DFT results

Q: What does r2SCAN+U fit to orders give for F6K2MgNi (P4/mmm)?
A: The magnon bandwidth W from a fit to the energies of magnetic configurations is 49 meV, the θCW (fit to energies of magnetic configurations) is -198 K, the magnon velocity vm by energy-mapping analysis is 21.0 km/s and the mean-field T_N from exchange constants fitted to magnetic orderings is 190 K.

Q: What does r2SCAN+U fit to orders give for CrF6PdRb (F-43m)?
A: The magnon bandwidth W from a fit to the energies of magnetic configurations is 112 meV, the θCW (fit to energies of magnetic configurations) is 206 K and the spin stiffness D (fit to magnetic orderings) is 90 meV Å².

Q: What does r2SCAN+U fit to orders give for F4FeFr (P4/mmm)?
A: The magnon bandwidth W from a fit to the energies of magnetic configurations is 41 meV, the θCW (fit to energies of magnetic configurations) is -409 K, the magnon velocity vm by energy-mapping analysis is 17.0 km/s and the mean-field T_N from exchange constants fitted to magnetic orderings is 391 K.

Q: What does r2SCAN+U fit to orders give for CoF4Li (P2_1/c)?
A: The magnon bandwidth W from a fit to the energies of magnetic configurations is 29 meV, the θCW (fit to energies of magnetic configurations) is -223 K, the magnon velocity vm by energy-mapping analysis is 12.0 km/s and the mean-field T_N from exchange constants fitted to magnetic orderings is 221 K.

Q: What does r2SCAN+U fit to orders give for CsF4Fe (P4/nmm)?
A: The magnon bandwidth W from a fit to the energies of magnetic configurations is 38 meV, the θCW (fit to energies of magnetic configurations) is -383 K, the magnon velocity vm by energy-mapping analysis is 15.8 km/s and the mean-field T_N from exchange constants fitted to magnetic orderings is 369 K.
Experiment gives CsF4Fe (α) a Curie-Weiss temperature of -390 K (high-temperature fit).

Task: estimate the r2SCAN+U fit to orders result for cubic CsMnF3 (Pm-3m).
Answer: magnon bandwidth W from a fit to the energies of magnetic configurations 8 meV, θCW (fit to energies of magnetic configurations) -88 K, magnon velocity vm by energy-mapping analysis 3.1 km/s and mean-field T_N from exchange constants fitted to magnetic orderings 79 K
In experiments on CsMnF3 (P63/mmc), the Curie-Weiss temperature is -91 K.

Q: What does r2SCAN+U fit to orders give for MnGa4O8 (C2/m)?
A: The magnon bandwidth W from a fit to the energies of magnetic configurations is 32 meV, the θCW (fit to energies of magnetic configurations) is 94 K and the spin stiffness D (fit to magnetic orderings) is 12 meV Å².

Task: estimate the r2SCAN+U fit to orders result for α-FeO4S.
Answer: magnon bandwidth W from a fit to the energies of magnetic configurations 5 meV, θCW (fit to energies of magnetic configurations) -21 K, magnon velocity vm by energy-mapping analysis 1.8 km/s and mean-field T_N from exchange constants fitted to magnetic orderings 24 K
As measured, it has a Curie-Weiss temperature of -30.5 K (orthorhombic).

Q: What does r2SCAN+U fit to orders give for Cl3Cr2N (P2_1/m)?
A: The magnon bandwidth W from a fit to the energies of magnetic configurations is 161 meV, the θCW (fit to energies of magnetic configurations) is -496 K, the magnon velocity vm by energy-mapping analysis is 33.7 km/s and the mean-field T_N from exchange constants fitted to magnetic orderings is 878 K.

Q: What does r2SCAN+U fit to orders give for K2NiMnCl6 (P4/m)?
A: The magnon bandwidth W from a fit to the energies of magnetic configurations is 90 meV, the θCW (fit to energies of magnetic configurations) is -213 K, the magnon velocity vm by energy-mapping analysis is 11.4 km/s and the mean-field T_N from exchange constants fitted to magnetic orderings is 289 K.

Q: What does r2SCAN+U fit to orders give for Mn2O7PV (Cm)?
A: The magnon bandwidth W from a fit to the energies of magnetic configurations is 12 meV, the θCW (fit to energies of magnetic configurations) is 70 K and the spin stiffness D (fit to magnetic orderings) is 20 meV Å².

Task: estimate the r2SCAN+U+rVV10 fit to orders result for Rb2MnCl6 (Fm-3m).
Answer: magnon bandwidth W from a fit to the energies of magnetic configurations 2 meV, θCW (fit to energies of magnetic configurations) -21 K and magnon velocity vm by energy-mapping analysis 1.8 km/s
As measured, Rb2MnCl6 (Fm-3m) has a Curie-Weiss temperature of -26 K (K2PtCl6 type).

Task: estimate the r2SCAN+U fit to orders result for Cl7Mn2Rb3 (I4/mmm).
Answer: magnon bandwidth W from a fit to the energies of magnetic configurations 11 meV, θCW (fit to energies of magnetic configurations) -135 K, magnon velocity vm by energy-mapping analysis 5.9 km/s and mean-field T_N from exchange constants fitted to magnetic orderings 113 K

Q: What does r2SCAN+U fit to orders give for RbPtCrF6 (F-43m)?
A: The magnon bandwidth W from a fit to the energies of magnetic configurations is 155 meV and the θCW (fit to energies of magnetic configurations) is 304 K.

Task: estimate the r2SCAN+U fit to orders result for NaMnF3 (Pnma).
Answer: magnon bandwidth W from a fit to the energies of magnetic configurations 9 meV, θCW (fit to energies of magnetic configurations) -87 K, magnon velocity vm by energy-mapping analysis 3.3 km/s and mean-field T_N from exchange constants fitted to magnetic orderings 87 K
As measured, NaMnF3 (Pnma) has a Curie-Weiss temperature of -117 K.

Q: What does r2SCAN fit to orders give for Cr5KSe2Te6 (C2/m)?
A: The magnon bandwidth W from a fit to the energies of magnetic configurations is 106 meV, the θCW (fit to energies of magnetic configurations) is 388 K and the spin stiffness D (fit to magnetic orderings) is 140 meV Å².